Within r²SCAN, Sn at the Σ11 (113)[1-10] symmetric tilt grain boundary of fcc Rh (solute swapped for a Rh atom 1.3 Å from the plane of the boundary, one per 0.84 nm² of boundary area) (remark: this method missed its lab check) is found to have a dopant or impurity segregation energy, bulk Rh substitutional site as zero (negative if trapped) of -0.22 eV.